| Formula | Space group | System | Method | Remark | Result |
|---|---|---|---|---|---|
| reaction [Ti(C2O4)2(H2O)3](aq) ⇌ [Ti(C2O4)2(OH)(H2O)]⁻(aq) + H2O + H⁺(aq) | - | ligand, in any protonation state: oxalate | ωB97M-V/SMD//B3LYP-D4 with no outer waters and a literature proton hydration energy | this method missed its lab check; the method's mean absolute error on like measurements is 4.1 log units | pKa at 25 °C -11.7; standard Gibbs energy of reaction at 25 °C -67.0 kJ/mol |
| bare Si(111), with adatoms and rest atoms (2×2) | - | Cl atom (in BCl2; bonded to B; one of 2 alike) of reacted BCl3 (split into BCl2 (on Si) and Cl (on Si)), adsorption density 0.65 nm⁻² | r2SCAN ΔSCF on r2SCAN+rVV10 geometries | its lab check passed, but had no case like this; the real surface's full reconstruction is left out; other products may be lower; less sure, as electrons probably drifted into a level that the hole pulls down | core-level Cl 2p3/2 binding energy (from the vacuum level of the adsorbate-free surface, calibrated to one measured line) 204.63 eV |
| zircon-type HfSiO4 | - | lanthanum-vacancy pair (LaHf–VO), charge +2, spin 1/2, about C1 symmetry, nucleus: O with 1 Si at 1.65 Å and 2 Hf at 2.16 to 2.28 Å, 2.28 Å from the atom with the most spin | r2SCAN on HSE06 geometries | the defect's images may have set the spin's place; in a test radical the isotropic part was over 25% off the all-electron value | isotropic ¹⁷O hyperfine coupling a -58.6 MHz; axial ¹⁷O hyperfine coupling b (A∥ = a + 2b) -49.2 MHz |
| SF6 adsorbed at a hydroxylated β-Ga2O3(010) surface with 5.8 singly coordinated and 5.8 bridging OH per nm² | - | adsorbed as the whole molecule, 0.73 per square nanometre | r2SCAN+rVV10 | - | net Bader charge on the adsorbate -0.03 e; vacuum level shift on adsorption -0.10 eV |
| Al2SbAs | P-4m2 | Mn on Al's site, an ordered alloy | DD-RSH-CAM | this method missed its lab check on levels | zero phonon line (electron capture at charge 0) 1.03 eV; relaxation energy (electron capture at charge 0) 0.20 eV; mean phonon energy (electron capture at charge 0) 35 meV; lower bound on the Huang Rhys factor (electron capture at charge 0) 5.7; classical barrier to nonradiative capture (electron capture at charge 0) 0.88 eV; emission peak if radiative (electron capture at charge 0) 0.83 eV |
| amorphous gallium zinc oxide with an atomic Ga:Zn ratio of 5:1 | - | O atom (bonded to 3 Ga; 2.90 Å from the defect) at an O vacancy holding one H (charge +1; as H on metal; the missing O was bonded to 2 Ga and 1 Zn; nearest metals Ga at 1.8 Å, Ga at 2.2 Å, Zn at 2.4 Å, Ga at 2.9 Å and Ga at 3.1 Å) | DFT (r2SCAN) | such values missed their lab check; a learned potential made the glass | quadrupole coupling C_Q of ¹⁷O 6.10 MHz; field-gradient asymmetry η 0.28 |
| cyclo[C(CH2)CHCHCHCH] on D0₂₃ ZrAl3(110) with Al termination | - | - | optB88-vdW//rev-vdW-DF2 | the same calculation in rev-vdW-DF2 missed its lab check | adsorption energy (negative if bound) -1.96 eV; formation energy (against CH4(g) and H2(g)) 5.81 eV |
| H diffusion into the stepped Mo(321) surface | - | initial state: most stable subsurface site down to 2.15 Å, final state: most stable site 2.15–4.3 Å deep, moving atom: the most weakly adsorbed of 6 H per cell (10.8 nm⁻²), others remain adsorbed | rev-vdW-DF2 | not checked against measurements; not the effective barrier, as the route passes a lower minimum that would trap the atom | energy of the saddle point relative to the starting site (without zero-point energy) 0.47 eV |